First-principles data

- cleavage of the MoH–Cl bond in gas-phase MoHCl: CCSD(T)//ωB97X-D3(BJ) (remark: not checked against measurements) ΔE_diss(0 K) 3.85 eV
- gas-phase dissociation Si(OH)(OMe)3 → Si(OH)(OMe)2 + OCH3: ωB97M-V//ωB97X-D3(BJ) (remark: not checked against measurements) ΔE_diss(0 K) 5.34 eV
- gas-phase dissociation InMe2(iBu) → InMe2 + iBu: PBE0-D3(BJ)//ωB97X-D3(BJ) (remark: not checked against measurements) ΔE_diss(0 K) 2.45 eV
- the gas-phase dissociation CHI3 → CI3 + H: B2GP-PLYP-D3(BJ)//ωB97X-D3(BJ) (remark: not checked against measurements) ΔE_diss(0 K) 3.79 eV